{"formula": "trigonal Sn₂Ti₃S₅Se₅", "sg": "P3m1, trigonal", "case": "P = 8 GPa", "xc": "r²SCAN+SOC", "electronic density of states near the Fermi level (within about 0.4 eV) [states/eV per atom]": 0.225}
{"formula": "orthorhombic AlWNbTi", "sg": "Cmm2, orthorhombic", "xc": "WC", "electronic density of states near the Fermi level (within about 0.4 eV) [states/eV per atom]": 0.592}
{"formula": "monoclinic Ir₇NiTa₄", "sg": "C2/m, monoclinic", "xc": "r2SCAN", "electronic density of states near the Fermi level (within about 0.4 eV) [states/eV per atom]": 0.538}
{"formula": "monoclinic Hf₄S₅Te₃", "sg": "Pm, monoclinic", "xc": "LDA", "electronic density of states near the Fermi level (within about 0.4 eV) [states/eV per atom]": 0.161}
{"formula": "tetragonal V₂TiHfGe₂", "sg": "I4mm, tetragonal", "xc": "PBEsol", "electronic density of states near the Fermi level (within about 0.4 eV) [states/eV per atom]": 0.592}
{"formula": "orthorhombic Pd₄Sr₄Sb₃As", "sg": "Imm2, orthorhombic", "xc": "r²SCAN+rVV10", "remark": "doubtful", "electronic density of states near the Fermi level (within about 0.4 eV) [states/eV per atom]": 0.612}
{"formula": "monoclinic AlFe₂La₂SiC", "sg": "Cm, monoclinic", "xc": "r2SCAN", "electronic density of states near the Fermi level (within about 0.4 eV) [states/eV per atom]": 0.457, "maximum zone-centre vibrational frequency of the computational cell [1/cm]": 827.5, "La₂Fe₂Al₂C–La₂Fe₂Si₂C mixing energy (C2/m endmembers as reference) [meV atom⁻¹]": -11.32}
{"formula": "orthorhombic Ir₃Ru₃Cr₂", "sg": "Fmmm, orthorhombic", "xc": "LDA", "electronic density of states near the Fermi level (within about 0.4 eV) [states/eV per atom]": 1.039, "electron spin polarization in an energy window around EF [%]": 17.56, "max. atomic spin moment ms [μB]": 0.919}